DFT results

| formula | case | theory | remark | ΔE_rxn (species adsorbed separately) [eV] |
|---|---|---|---|---|
| decomposition of adsorbed Si(CH₃)₃(OC(CH₃)(CHC(CH₃)(O))) to adsorbed acetylacetonate and adsorbed Si(CH₃)₃ on Ru(0001) | acac: acetylacetonate | RPBE//rev-vdW-DF2 | not checked against measurements | 0.04 |